DFT results

Task: estimate the PBEsol result for Zr2Ti3Ni2 (C2/m).
Answer: formation energy -0.2 eV/atom

Task: estimate the r2SCAN result for Mg2Cd2HgSSe4 (Pm).
Answer: formation energy -0.9 eV/atom

Q: What does HSE06 give for rhombohedral MoPd3 (No. 166) (remark: doubtful: it includes the strain energy of another functional's geometry)?
A: The formation energy is -0.1 eV/atom.

Task: estimate the r2SCAN+rVV10 result for SrPd2Ge2 (I4/mmm) (remark: doubtful: it includes the strain energy of another functional's geometry).
Answer: formation energy -0.7 eV/atom